compound & space group & theory & result \\
\hline
Ca$_2$Zn$_3$Ga intermetallic & Fmmm, No. 69 & r²SCAN & width of the hyperbolic region 0.00 eV; avg. Im ε$_{inter}$ for λ from 800 to 2500 nm 32 \\
Dy2Mn3Cu9P7 & P-6 & r²SCAN & ω$_p$ 0.76 eV; root-mean-square Fermi velocity 2.24 ×10⁵ m/s; product of electrical resistivity ρ and carrier mean free path λ 207 ×10⁻¹⁶ Ω m²; minimum plasma energy ħω_p 0.50 eV; largest principal plasma frequency 1.10 eV; figure of merit ρλ along the optimal transport axis 104 ×10⁻¹⁶ Ω m² \\